Simulation summary

an antiparallel bilayer of WS2 on MoS2 in AbA BaB stacking, sites lettered from the bottom, anions in capitals, strained to a common lattice, in an applied vertical field D/ε0, positive upward, atoms held fixed | r2SCAN+rVV10 (remark: not checked against measurements) | perpendicular electronic 2D polarizability α2D/ε_0 (slope of potential step vs. external field): 10.20 Å
AbBcA BaCcB-stacked bilayer In2S3 (α-In2Se3 structure) with the tetrahedral sides facing outward, registry given bottom first, anions in caps, applied Ez = D/ε0 with z pointing up, frozen ions | LDA (remark: not checked against measurements) | perpendicular electronic 2D polarizability α2D/ε_0 (slope of potential step vs. external field): 15.78 Å
3-layer stack of BN in Ab Bc Ca stacking, registry given bottom first, anions in caps, applied Ez = D/ε0 with z pointing up, frozen ions | LDA (remark: not checked against measurements) | perpendicular electronic 2D polarizability α2D/ε_0 (slope of potential step vs. external field): 6.24 Å
4-layer WS2 with AbA BcB CaC AbA stacking, registry given bottom first, anions in caps, applied Ez = D/ε0 with z pointing up, frozen ions | rev-vdW-DF2 (remark: not checked against measurements) | perpendicular electronic 2D polarizability α2D/ε_0 (slope of potential step vs. external field): 20.80 Å
a 3-layer stack of MoSe2 in AbA BcB CaC stacking, sites lettered from the bottom, anions in capitals, in an applied vertical field D/ε0, positive upward, atoms held fixed | r2SCAN+rVV10 (remark: not checked against measurements) | perpendicular electronic 2D polarizability α2D/ε_0 (slope of potential step vs. external field): 16.73 Å
4-layer WSe2 with AbA BcB CaC AbA stacking, registry given bottom first, anions in caps, applied Ez = D/ε0 with z pointing up, frozen ions | rev-vdW-DF2 (remark: not checked against measurements) | perpendicular electronic 2D polarizability α2D/ε_0 (slope of potential step vs. external field): 22.71 Å
a parallel bilayer of InSe in AbbA BccB stacking, sites lettered from the bottom, anions in capitals, in an applied vertical field D/ε0, positive upward, atoms held fixed | HSE06 on r2SCAN+rVV10 geometries (remark: not checked against measurements) | perpendicular electronic 2D polarizability α2D/ε_0 (slope of potential step vs. external field): 14.27 Å